Computed values

1. tetragonal Mo3B2 (100) grown on hexagonal Ti2AlC (0001): r²SCAN+rVV10 ideal work of separation 4.89 J/m², shortest interfacial contact distance 2.12 Å, contact potential difference -0.18 eV
2. monoclinic Ni3Sn4 (001) grown on perovskite Ti3AlC (100): r²SCAN+rVV10 ideal work of separation 3.22 J/m², shortest interfacial contact distance 1.91 Å, contact potential difference -0.02 eV
3. P-3m1 Sc2C(01-11) on I4/m Ti4O5(001): r²SCAN+rVV10 ideal work of separation 2.12 J/m², shortest interfacial contact distance 2.07 Å, contact potential difference 1.02 eV
4. Fm-3m SrS(100) on P-4m2 InGaAs2(100) [zincblende (110)]: r²SCAN+rVV10 ideal work of separation 0.37 J/m², shortest interfacial contact distance 2.74 Å, interface dipole Δ -0.90 eV
5. tetragonal FePt (100) grown on rhombohedral Sb2Te3 (0001): r²SCAN+rVV10 (remark: this method failed a lab check: work of separation) ideal work of separation 1.76 J/m²
6. rhombohedral InSe (0001) grown on trigonal SrMg2As2 (0001): r²SCAN+rVV10 ideal work of separation 0.32 J/m², shortest interfacial contact distance 2.88 Å, interface dipole Δ 0.11 eV
7. β′-NbRu (111) grown on rhombohedral KHoS2 (10-14): r²SCAN+rVV10 (remark: this method failed a lab check: work of separation) ideal work of separation 1.79 J/m²
8. Pb(001) on C-ended WC(0001) (tungsten carbide structure): r²SCAN+rVV10 ideal work of separation 2.18 J/m², work of adhesion W_ad (at most 2γ_metal) 0.93 J/m², equilibrium wetting angle θ_eq 0 deg, vertical distance across the interface 1.74 Å
9. cubic AlP (110) grown on tetragonal CuAlS2 (110), lattice match 3: r²SCAN+rVV10 work of separation W_sep 0.62 J/m², shortest interfacial contact distance 2.20 Å, interface dipole Δ -0.04 eV
10. I-42d CdSiAs2(110) on F-43m ErAuSn(110): r²SCAN+rVV10 ideal work of separation 1.54 J/m², shortest interfacial contact distance 2.56 Å, interface dipole Δ 0.55 eV
11. Zn (0001) deposited on β-silicon nitride-type Si3N4 (10−10): r²SCAN+rVV10 (remark: this method failed its lab check) ideal work of separation 1.56 J/m², work of adhesion W_ad (at most 2γ_metal) 1.15 J/m², equilibrium wetting angle θ_eq 0 deg
12. chalcopyrite CuInTe2 (110) grown on orthorhombic PbO (100): r²SCAN+rVV10 ideal work of separation 0.24 J/m², shortest interfacial contact distance 3.80 Å, interface dipole Δ 0.10 eV
13. cubic CaS (100) grown on rhombohedral SmSI (0001): r²SCAN+rVV10 ideal work of separation 0.25 J/m², shortest interfacial contact distance 3.44 Å, interface dipole Δ 0.21 eV
14. P4/nmm BaHCl(001) on Pa-3 MgSe2(100): r²SCAN+rVV10 ideal work of separation 0.68 J/m², shortest interfacial contact distance 2.67 Å, interface dipole Δ -1.45 eV
15. Au (001) deposited on α-silicon nitride-type Si3N4 (0001): r²SCAN+rVV10 (remark: this method failed its lab check) ideal work of separation 1.13 J/m², work of adhesion W_ad (at most 2γ_metal) 1.13 J/m², equilibrium wetting angle θ_eq 101 deg
16. F-43m ZnSe(110) on I-42m Cu2CdSnTe4(101): r²SCAN+rVV10 ideal work of separation 0.42 J/m², shortest interfacial contact distance 2.63 Å, interface dipole Δ 0.28 eV